DFT results

crystal & symmetry & system & theory & remark & result & experiment \\
\hline
Al₃AsGaSb₃ & R3m & - & MACE-MPA-0 (machine-learned potential) & - & lowest zone-centre optic mode frequency (negative when imaginary) 42.31 cm⁻¹ & - \\
TaNbCo6 & P4/mmm & - & MACE-MPA-0 (machine-learned potential) & without LO-TO splitting & highest Γ-point phonon frequency 240 cm⁻¹ & - \\
bismuthinite (bismuth sulfide) & - & uniaxial strain ∥ [001]: -1.6% & rVV10 & - & calculated band-gap energy 1.2 eV & unstrained Bi2S3 (orthorhombic, Pnma): band gap = 1.3 eV \\
GaHfMo & Imma & - & PBEsol & - & volume 17 Å^3/atom & - \\
Ag₂PbS₃SeSi & P1 & - & HSE06 & without LO-TO splitting & highest Γ-point phonon frequency 508 cm⁻¹ & - \\
Au2Cu2SnSb & I4mm & - & SOGGA11 & - & volume 19 Å^3/atom & - \\
PtTa & P4/nmm & - & PBEsol & - & volume 16 Å^3/atom & - \\
Ca₂Cl₆Sr & P6̄2m & - & HSE06+BSE & - & RI at 589 nm (incl. excitons) 1.979 & - \\
BiHf₂SbZn₂ & Imma & - & r2SCAN & - & density of states within about 0.4 eV of the Fermi energy 0.377 states/eV per atom; highest zone-center phonon frequency of the computed cell 182.2 cm⁻¹; ZnHfBi–ZnHfSb mixing energy (P4/nmm endmembers as reference) 5.880 meV/atom & - \\
BaRh2As & R-3m & on the lattice of BaRh2Sb & PBEsol & doubtful & out-of-plane (c-axis) ρλ product 123.6 10⁻¹⁶ Ω m² & - \\
AlAs₄In₄Sb & R3m & +2.25% shear deformation between [11̄00] and [112̄0] & GW (G0W0@r2SCAN) & doubtful: the result may have an error that comes from the set-up or the analysis & calculated band-gap energy 0.5 eV & - \\
As₃Ga₂In₃P₂ & C2 & - & r2SCAN & without LO-TO splitting & highest Γ-point phonon frequency 344 cm⁻¹ & - \\